First-principles data

When IrPd2Bi4 [C2/m, monoclinic] is calculated with r²SCAN, the L* (CIELAB colour) is 83, the redness (a*) is 1, the b* is 5 and the C* is 5.
When TaMnB4 [P6/mmm] is calculated with r²SCAN, the L* (CIELAB colour) is 76, the redness (a*) is -2, the b* is 2 and the C* is 3.